Q: What does PBEsol give for Mg4CdO5 (space group I4/m, no. 87)?
A: The long-wavelength refractive index (mean over directions) is 1.938 and the birefringence (extraordinary less ordinary index) is 0.046.

Q: What does PBEsol give for HgP2 (space group Pna2_1, no. 33)?
A: The long-wavelength refractive index (mean over directions) is 3.635.

Q: What does PBEsol give for LaAsO3 (space group R3m, no. 160)?
A: The long-wavelength refractive index (mean over directions) is 1.860 and the birefringence (extraordinary less ordinary index) is -0.086.

Task: estimate the PBEsol result for Al3B4N7 (space group R3m, no. 160).
Answer: long-wavelength refractive index (mean over directions) 2.211 and birefringence (extraordinary less ordinary index) -0.005

Task: estimate the PBEsol result for Mg3Zn2O5 (space group R-3m, no. 166).
Answer: long-wavelength refractive index (mean over directions) 1.960 and birefringence (extraordinary less ordinary index) -0.021

Task: estimate the PBEsol result for Sc2InAl2N5 (space group R3m, no. 160).
Answer: long-wavelength refractive index (mean over directions) 2.896

Task: estimate the PBEsol result for LuCN2F (space group Cmcm, no. 63).
Answer: long-wavelength refractive index (mean over directions) 2.084

Q: What does PBEsol give for GaAl2BN4 (space group I-42m, no. 121)?
A: The long-wavelength refractive index (mean over directions) is 2.285 and the birefringence (extraordinary less ordinary index) is -0.051.